compound & symmetry & system & theory & remark & result \\
\hline
copper (Cu) & Fm$\bar{3}$m & ordered alloy with indium at a site fraction x = 1/16 on the copper sublattice, neutral Cu15In cell of symmetry Im-3m, in tension along [110], other stresses relaxed & DFT-PBEsol & not checked against measurements; earlier instabilities weren't tested & ideal tensile strength (first peak of the true stress) 4.39 GPa; engineering tensile strain at the peak stress 6.2 %; change in the ideal tensile strength from the pure host's -22.6 % \\
vanadium trialuminide (VAl$_3$) & I4/mmm & D022 structure, in tension along [100], other stresses relaxed & RPBE & the same calculation in r2SCAN missed its lab check; in r2SCAN an instability sets in before the peak & ideal tensile strength (first peak of the true stress) 17.8 GPa \\
Pd2Al3 & P-3m1 & D513 structure, in tension along [10-10], other stresses relaxed & DFT-r2SCAN & this method missed its lab check & ideal tensile strength (first peak of the true stress) 15.6 GPa; ratio of the ideal strength to the Young's modulus 0.082 \\
indium monophosphide (InP) & F$\bar{4}$3m & ordered alloy with yttrium at a site fraction x = 1/8 on the indium sublattice, neutral In7YP8 cell of symmetry F-43m, in tension along [111], other stresses relaxed & HSE06 on r2SCAN geometries & not checked against measurements; earlier instabilities weren't tested & ideal tensile strength (estimated at r2SCAN's peak strain) 10.7 GPa \\
elemental ruthenium (Ru) & P6$_3$/mmc & ordered alloy with beryllium at a site fraction x = 1/16 on the ruthenium sublattice, neutral Ru15Be cell of symmetry P-6m2, in tension along [0001], other stresses relaxed & DFT-PBEsol & not checked against measurements; earlier instabilities weren't tested; the pure host has one before its peak & ideal tensile strength (first peak of the true stress) 35.9 GPa; engineering tensile strain at the peak stress 12.5 %; change in the ideal tensile strength from the pure host's -24.8 % \\
gallium monoarsenide (GaAs) & F$\bar{4}$3m & ordered alloy with nitrogen at a site fraction x = 1/8 on the arsenic sublattice, neutral Ga8As7N cell of symmetry F-43m, in tension along [111], other stresses relaxed & DFT-PBEsol & not checked against measurements; the structure may change to another form before the highest stress; earlier instabilities weren't tested; the guest probably rearranges at a first, lower peak & ideal tensile strength (a later, higher peak of the true stress) 10.4 GPa \\
ZrSi2 & Cmcm & C49 structure, axes c < a < b, in tension along [001], other stresses relaxed & DFT-PBEsol & the same calculation in r2SCAN missed its lab check; in r2SCAN an instability sets in before the peak & ideal tensile strength (first peak of the true stress) 25.9 GPa \\